formula & symmetry & system & theory & remark & result \\
\hline
molybdenum monophosphide & P-6m2 & one O atom captured by the Mo monovacancy, oxygen with 2 Mo and 4 P in its coordination shell & r2SCAN meta-GGA & - & ħω_min of the three O normal modes (frozen host) 37 meV; second-lowest of the three local vibrational mode energies of O (host atoms fixed) 47 meV; vibrational quantum hν of O in a rigid host (stiffest of three modes) 62 meV \\
single cobalt atom on the (10-10) face of ruthenium & - & - & RPBE & the same calculation in r2SCAN+rVV10 missed its lab check on barriers; the slab's magnetism may be an artefact & adatom migration barrier for hopping in the most favorable direction 0.368 eV; hopping diffusion barrier E_hop along the next-easiest direction after the easiest 0.866 eV \\